r²SCAN predicts that Ta4W5 [P-3m1] has a density of states within about 0.2 eV of the Fermi energy of 0.655 states/eV per atom.
HSE gives Ag2Ga2STe3 [Pm] (P1 order with 50% unlike pairs) a computed band gap of 0.00 eV.
r²SCAN predicts that Cu8GaGe2 [Immm] (on the lattice of Ni8GaGe2) has a density of states within about 0.4 eV of the Fermi energy of 0.248 states/eV per atom.
r²SCAN gives hexagonal diamond tin a θD from elastic constants of 215.2 K. When Sn (phase not stated) is measured, the Debye temperature is 195 K (0 K, calorimetric, low-temperature limit).